Simulation summary

According to DFT-r2SCAN, HfFeAl$_5$ (#123) (-1.2% biaxial strain in the (110) plane) (remark: doubtful: the average over energy may be far from the value at the Fermi level itself, and can even change the other way) has a N(E) within ~0.2 eV of E$_F$ of 0.360 states/eV per atom.

According to AM05, Mg2ZnAl2 (P2/m) (remark: doubtful) has a N(E) within ~0.2 eV of E$_F$ of 0.386 states/eV per atom.

At the DFT (LDA) level, Ni$_2$CuGa (#123) (on the lattice of Ni2CuSn) shows a N(E) within ~0.2 eV of E$_F$ of 0.372 states/eV per atom and a maximum local spin moment of 0.000 μB.

At the DFT-r2SCAN level, YNiSn2 (Cmcm) (on the lattice of YNiGe2) shows a N(E) within ~0.2 eV of E$_F$ of 0.343 states/eV per atom.